r²SCAN gives Pd5Se4 (P21/c) a ρ_calc of 8.32 g/cm³, an energy above the lowest-energy combination of other phases of 31 meV per atom, an atomisation energy per atom of 3.73 eV per atom and a density of states at the Fermi energy of 0.39 per eV per atom.
r²SCAN gives rutile ruthenium dioxide a ρ_calc of 7.03 g/cm³, an energy above the lowest-energy combination of other phases of -208 meV per atom, an atomisation energy per atom of 5.19 eV per atom and a density of states at the Fermi energy of 0.38 per eV per atom. When it is measured, the density is 6970 kg/m³ (tetragonal, 298 K) and the cohesive energy is 5.02 eV per atom (heats of formation).
r²SCAN gives Sr₂RuNbO₆ (I4/m) a ρ_calc of 6.15 g/cm³, an energy above the lowest-energy combination of other phases of 7 meV per atom, an atomisation energy per atom of 6.01 eV per atom and a density of states at the Fermi energy of 0.33 per eV per atom.
r²SCAN gives Sc2Zn3 (Cmcm) a ρ_calc of 5.30 g/cm³, an energy above the lowest-energy combination of other phases of 34 meV per atom, an atomisation energy per atom of 2.87 eV per atom and a density of states at the Fermi energy of 0.57 per eV per atom.
r²SCAN gives zabuyelite (lithium carbonate) a ρ_calc of 2.12 g/cm³, an energy above the lowest-energy combination of other phases of -230 meV per atom and an atomisation energy per atom of 5.24 eV per atom. As measured, it has a density of 2.11 g/cm³ (monoclinic, 298 K).
r²SCAN gives Ca₂Pt₂Ga (C2/c) a ρ_calc of 8.51 g/cm³, an energy above the lowest-energy combination of other phases of -59 meV per atom, an atomisation energy per atom of 4.72 eV per atom and a density of states at the Fermi energy of 0.30 per eV per atom.
r²SCAN predicts that Fe₆Ga (C2/m) has a ρ_calc of 8.06 g/cm³, an energy above the lowest-energy combination of other phases of 1 meV per atom, an atomisation energy per atom of 4.48 eV per atom and a density of states at the Fermi energy of 0.51 per eV per atom.
r²SCAN predicts that Ca₂Cu₁₅Zn₂ (R3̄m) has a ρ_calc of 7.40 g/cm³, an energy above the lowest-energy combination of other phases of 17 meV per atom, an atomisation energy per atom of 3.54 eV per atom and a density of states at the Fermi energy of 0.36 per eV per atom.
r²SCAN gives Sc2SeS2 (Immm) a ρ_calc of 3.39 g/cm³, an energy above the lowest-energy combination of other phases of 13 meV per atom and an atomisation energy per atom of 5.41 eV per atom.
r²SCAN+rVV10 gives LaBiO₃ (R3c) a ρ_calc of 7.93 g/cm³, an energy above the lowest-energy combination of other phases of 76 meV per atom and an atomisation energy per atom of 5.57 eV per atom.
r²SCAN gives Mg₇Sn (P6̄m2) a ρ_calc of 2.66 g/cm³, an energy above the lowest-energy combination of other phases of 54 meV per atom, an atomisation energy per atom of 1.95 eV per atom and a density of states at the Fermi energy of 0.43 per eV per atom.
r²SCAN gives ZrAuGa (P6̄m2) a ρ_calc of 10.70 g/cm³, an energy above the lowest-energy combination of other phases of -37 meV per atom, an atomisation energy per atom of 4.65 eV per atom and a density of states at the Fermi energy of 0.30 per eV per atom.
r²SCAN+U gives InV₃O₈ (P1) a ρ_calc of 4.41 g/cm³ and an energy above the lowest-energy combination of other phases of 88 meV per atom.
r²SCAN+rVV10 gives YBi₂O₄I (P4/mmm) a ρ_calc of 7.97 g/cm³, an energy above the lowest-energy combination of other phases of -68 meV per atom and an atomisation energy per atom of 4.94 eV per atom.
r²SCAN gives Zr₃N (P6₃22) a ρ_calc of 6.52 g/cm³, an energy above the lowest-energy combination of other phases of -3 meV per atom, an atomisation energy per atom of 6.50 eV per atom and a density of states at the Fermi energy of 0.39 per eV per atom.
r²SCAN+U gives FeIrO4 (I41md) a ρ_calc of 8.17 g/cm³, an energy above the lowest-energy combination of other phases of 8 meV per atom and a density of states at the Fermi energy of 0.16 per eV per atom.
r²SCAN+rVV10 gives CuCd₂InS₄ (I4̄2m) a ρ_calc of 4.82 g/cm³, an energy above the lowest-energy combination of other phases of 10 meV per atom and an atomisation energy per atom of 3.42 eV per atom.
r²SCAN+rVV10 predicts that Zr₂CuSi₄ (Cmcm) has a ρ_calc of 5.35 g/cm³, an energy above the lowest-energy combination of other phases of 6 meV per atom, an atomisation energy per atom of 5.66 eV per atom and a density of states at the Fermi energy of 0.27 per eV per atom.
r²SCAN+rVV10 predicts that pre-perovskite lead titanate has a ρ_calc of 6.98 g/cm³, an energy above the lowest-energy combination of other phases of 21 meV per atom and an atomisation energy per atom of 5.89 eV per atom. Experimentally, PbTiO3 (P4mm) has a density of 7.78 g/cm³ (ceramic).
r²SCAN gives Mn₂₄Al₅ (I4̄3m) a ρ_calc of 6.15 g/cm³, an energy above the lowest-energy combination of other phases of 74 meV per atom, an atomisation energy per atom of 3.35 eV per atom and a density of states at the Fermi energy of 0.56 per eV per atom.
r²SCAN predicts that ordered Cs₀.₇₅Rb₀.₂₅O₂ (I4̄2m) has a ρ_calc of 3.48 g/cm³, an energy above the lowest-energy combination of other phases of 51 meV per atom and an atomisation energy per atom of 3.03 eV per atom.
r²SCAN gives ordered Hf₀.₅Ti₀.₅W₂ (F4̄3m) a ρ_calc of 15.04 g/cm³, an energy above the lowest-energy combination of other phases of 61 meV per atom, an atomisation energy per atom of 7.21 eV per atom and a density of states at the Fermi energy of 0.36 per eV per atom.
r²SCAN+rVV10 gives K₃Nd(PO₄)₂ (P2₁/m) a ρ_calc of 3.81 g/cm³ and an energy above the lowest-energy combination of other phases of -48 meV per atom. When it is measured, the density is 3.75 g/cm³ (monoclinic, from lattice constants).
r²SCAN+rVV10 predicts that Ba₄GaSn₃ (Pmm2) has a ρ_calc of 5.29 g/cm³, an energy above the lowest-energy combination of other phases of 37 meV per atom, an atomisation energy per atom of 3.56 eV per atom and a density of states at the Fermi energy of 0.38 per eV per atom.